Simulation summary

* clean Al(111) surface, surface Al atom (bonded to 5 Al, and to Cl and Mo of the adsorbate; 1.4 Å above the adsorbate-free surface's top heavy atom; one of 3 alike) beside the adsorbed product of the step MoCl4* → MoCl3* + Cl* (earlier: MoCl5 dissociates at its bond to Cl), coverage 0.91 per nm²: r2SCAN ΔSCF on r2SCAN+rVV10 geometries (remark: its lab check passed, but had no case like this; the product may have lower forms) core-level Al 2p3/2 binding energy (from the Fermi level, calibrated to one measured line) 73.05 eV, core-level Al 2p3/2 binding-energy shift (relative to the substrate's own line) 0.40 eV, initial-state part of the Al 2p3/2 shift (relative to the substrate's own line) 0.27 eV, final-state (screening) part of the Al 2p3/2 shift (relative to the substrate's own line) 0.13 eV
* bare RuAl(110) surface, surface Al atom (bonded to 6 Ru and 3 Al, and to F of the adsorbate; level with the adsorbate-free surface's top heavy atom) beside reacted CF2 (split into CF (on Ru) and F (on Al)), coverage 1.00 per nm²: RPBE ΔSCF on r2SCAN+rVV10 geometries (remark: its lab check passed, but had no case like this; its calibration, in a metal, may not carry over; other products may be lower) core-level Al 2p3/2 binding energy (from the Fermi level, calibrated to one measured line) 72.77 eV
* bare NiAl(110) surface, surface Al atom (bonded to 6 Ni and 2 Al, and to Cl of the adsorbate; 0.2 Å above the adsorbate-free surface's top heavy atom) beside intact adsorbed AlMe2Cl, coverage 1.08 per nm²: RPBE ΔSCF on r2SCAN+rVV10 geometries (remark: its lab check passed, but had no case like this; its calibration, in a metal, may not carry over) core-level Al 2p3/2 binding energy (from the Fermi level, calibrated to one measured line) 72.91 eV
* bare α-Al2O3(0001), surface Al atom (bonded to 3 O, and to N of the adsorbate; 0.3 Å above the adsorbate-free surface's top heavy atom) beside reacted SiH3(NEt2) (split into C4H12NSi (on Al and O) and H (on Al)), coverage 0.73 per nm²: HSE06 ΔSCF on r2SCAN+rVV10 geometries (remark: its lab check passed, but had no case like this; its calibration, in a metal, may not carry over; other products may be lower) core-level Al 2p3/2 binding energy (from the vacuum level of the adsorbate-free surface, calibrated to one measured line) 78.08 eV
* ruthenium (0001) bearing a complete H adlayer in the fcc positions, Al atom (in C4H10AlO; bonded to O and C, and to 2 Ru of the surface) of reacted AlMe2(OiPr) (split into C4H10AlO (on Ru) and CH4 (with H from the slab, with no bond to the surface)), coverage 0.99 per nm²: RPBE ΔSCF on r2SCAN+rVV10 geometries (remark: its lab check passed, but had no case like this; its calibration, in a metal, may not carry over; other products may be lower) core-level Al 2p3/2 binding energy (from the Fermi level, calibrated to one measured line) 72.57 eV
* bare AlN(10-10) surface, surface Al atom (bonded to 3 N, and to O of the adsorbate; level with the adsorbate-free surface's top heavy atom) beside intact adsorbed CO2, coverage 1.08 per nm²: PBEsol ΔSCF on r2SCAN+rVV10 geometries (remark: its lab check passed, but had no case like this; its calibration, in a metal, may not carry over) core-level Al 2p3/2 binding energy (from the vacuum level of the adsorbate-free surface, calibrated to one measured line) 78.99 eV
* α-cristobalite SiO2(101) with 4.9 single silanols per nm², Al atom (bonded to H and 2 C, and to O of the surface) of intact adsorbed AlHMe2, coverage 0.61 per nm²: PBEsol ΔSCF on r2SCAN+rVV10 geometries (remark: its lab check passed, but had no case like this; its calibration, in a metal, may not carry over) core-level Al 2p3/2 binding energy (from the vacuum level of the adsorbate-free surface, calibrated to one measured line) 78.60 eV
* clean Cu(111) surface, Al atom (bonded to 3 Cl, and to 3 Cu of the surface) of intact adsorbed AlCl3, coverage 1.14 per nm²: RPBE ΔSCF on r2SCAN+rVV10 geometries (remark: its lab check passed, but had no case like this; its calibration, in a metal, may not carry over) core-level Al 2p3/2 binding energy (from the Fermi level, calibrated to one measured line) 73.85 eV
* clean Ir(111) surface, Al atom (in CH3Al; bonded to C, and to 3 Ir of the surface) of reacted AlHMe2 (split into CH3Al (on Ir), H (on Ir) and CH3 (on Ir)), coverage 0.98 per nm²: r2SCAN ΔSCF on r2SCAN+rVV10 geometries (remark: its lab check passed, but had no case like this; its calibration, in a metal, may not carry over; other products may be lower) core-level Al 2p3/2 binding energy (from the Fermi level, calibrated to one measured line) 72.34 eV